DFT results

- adsorbate-free Ir(111), surface Ir atom (bonded to 9 Ir, and to 2 N of the adsorbate; 0.3 Å above the adsorbate-free surface's top heavy atom) beside the adsorbed product of the step N2H4 → NH2* + NH2* (N2H4 dissociates at its N-N bond), adsorbed at an areal density of 0.98/nm²: r²SCAN ΔSCF on r²SCAN+rVV10 geometries (remark: the product may have lower forms) Ir 4f7/2 core-electron binding energy (CEBE) from EF on a scale anchored to one measured line 60.96 eV, XPS chemical shift of Ir 4f7/2 from the substrate component 0.15 eV, ΔBE_initial(Ir 4f7/2) vs. substrate peak 0.04 eV, relaxation contribution to the Ir 4f7/2 chemical shift with respect to the substrate peak 0.11 eV